Computed values

| formula | system | theory | remark | E_slab+ads − E_slab − E_ads,free [eV] |
|---|---|---|---|---|
| H2 on am-SiO2 with a surface Si-CH3 concentration of 4.1×10¹⁴ cm⁻² | not dissociated, surface concentration 0.69E14 cm-2 | r2SCAN+rVV10 | not checked against measurements; one small patch, and a learned potential made the glass | -0.09 |
| H2O adsorbed on bare Si(111), with adatoms and rest atoms (2×2) | coverage 0.65 per nm², intact | RPA@PBEsol//r2SCAN+rVV10 | this method missed its lab check | -0.20 |
| NH3 adsorbed on fluorinated α-Al2O3(0001), with 15.3 bridging F per nm² | coverage 0.73 per nm², intact | RPA+rSE@PBEsol//r2SCAN+rVV10 | not checked against measurements | -0.17 |
| EtOH adsorbed on bare rutile SnO2(110) | not dissociated, surface concentration 0.78E14 cm-2 | HSE06-D3//r2SCAN+rVV10 | depends on the slab's thickness | -1.96 |
| SiMe3Cl adsorbed on Ru(0001), with a full layer of H in fcc hollows | coverage 0.99 per nm², intact | r2SCAN+rVV10 in VASP | not checked against measurements | -0.44 |
| iPrOH adsorbed on bare InP(110) | not dissociated, surface concentration 0.68E14 cm-2 | ωB97M-V//r2SCAN+rVV10 | the same calculation in r2SCAN+rVV10 missed its lab check | -1.17 |
| MeNH2 adsorbed on amorphous HfO2 with 6.7 OH per nm² | not dissociated, surface concentration 0.84E14 cm-2 | RPA+rSE@PBEsol//r2SCAN+rVV10 | not checked against measurements; one small patch, and a learned potential made the glass | -1.27 |
| HNEtMe adsorbed on bare Mo(110) | not dissociated, surface concentration 0.89E14 cm-2 | vdW-DF2 | the same calculation in r2SCAN+rVV10 missed its lab check | -0.97 |